Calculated properties

With r2SCAN+rVV10, we obtain for La3ScTe6 [No. 58] an electronic density of states N(EF) with SO coupling of 0.011 per eV per atom. Calculations on Au2Ge2Sr3 [No. 12] with DFT-r2SCAN yield an electronic density of states N(EF) with SO coupling of 0.42 per eV per atom. Calculations on Na3Pa2Te6Th [No. 2] with r2SCAN+rVV10 yield an electronic density of states N(EF) with SO coupling of 0.38 per eV per atom. With r2SCAN+rVV10, we obtain for AuGeSb2 [No. 122] an electronic density of states N(EF) with SO coupling of 0.42 per eV per atom. Calculations on Ga4Ir2RhY [No. 166] with DFT-r2SCAN yield an electronic density of states N(EF) with SO coupling of 0.36 per eV per atom. With r2SCAN+U, we obtain for BiCaFe2O6 [No. 146] an electronic density of states N(EF) with SO coupling of 0.06 per eV per atom. Calculations on F6Hg3Ru [No. 162] with DFT-r2SCAN yield an electronic density of states N(EF) with SO coupling of 0.18 per eV per atom. Calculations on InLiS4Sb [No. 74] with DFT-r2SCAN yield an electronic density of states N(EF) with SO coupling of 0.38 per eV per atom. With DFT-r2SCAN, we obtain for Cu4AgSb [F-43m] an electronic density of states N(EF) with SO coupling of 0.13 per eV per atom. Calculations on La6SbSe3Sn2 [No. 12] with r2SCAN+rVV10 yield an electronic density of states N(EF) with SO coupling of 0.26 per eV per atom. With r2SCAN+rVV10, we obtain for LaScTe4Y2 [No. 10] an electronic density of states N(EF) with SO coupling of 0.66 per eV per atom. Calculations on Sr4Ca2Bi5 [Ibam] with r2SCAN+rVV10 yield an electronic density of states N(EF) with SO coupling of 0.28 per eV per atom. Calculations on Bi8PdSr4 [No. 25] with r2SCAN+rVV10 yield an electronic density of states N(EF) with SO coupling of 0.34 per eV per atom. With DFT-r2SCAN, we obtain for Ni3Rh3Ta2 [No. 47] an electronic density of states N(EF) with SO coupling of 0.53 per eV per atom and an atomisation energy per atom including spin-orbit effects of 6.06 eV atom⁻¹. Calculations on Al2Cu2PdPtTi2 [No. 115] with DFT-r2SCAN yield an electronic density of states N(EF) with SO coupling of 0.43 per eV per atom. Calculations on HfZrBiSb [P-6m2] with r2SCAN+rVV10 yield an electronic density of states N(EF) with SO coupling of 0.33 per eV per atom. With r2SCAN+rVV10, we obtain for AuSn3Te2 [No. 139] an electronic density of states N(EF) with SO coupling of 0.38 per eV per atom. With DFT-r2SCAN, we obtain for Ir4PtRh4 [No. 139] an electronic density of states N(EF) with SO coupling of 1.16 per eV per atom and an atomisation energy per atom including spin-orbit effects of 5.76 eV atom⁻¹. Calculations on AgAl4Au3Ca2 [No. 115] with DFT-r2SCAN yield an electronic density of states N(EF) with SO coupling of 0.43 per eV per atom. Calculations on TiW [P21/m] with DFT-r2SCAN yield an electronic density of states N(EF) with SO coupling of 1.06 per eV per atom and an atomisation energy per atom including spin-orbit effects of 6.10 eV atom⁻¹. With DFT-r2SCAN, we obtain for AlCePt2Si [No. 129] an electronic density of states N(EF) with SO coupling of 0.71 per eV per atom. With DFT-r2SCAN, we obtain for NiPt9Sc2 [No. 123] an electronic density of states N(EF) with SO coupling of 0.87 per eV per atom and an atomisation energy per atom including spin-orbit effects of 5.64 eV atom⁻¹. Calculations on In2Pt2RuSnY3 [No. 38] with DFT-r2SCAN yield an electronic density of states N(EF) with SO coupling of 0.57 per eV per atom. Calculations on Al2Pt8Ta [No. 12] with DFT-r2SCAN yield an electronic density of states N(EF) with SO coupling of 0.59 per eV per atom and an atomisation energy per atom including spin-orbit effects of 5.78 eV atom⁻¹.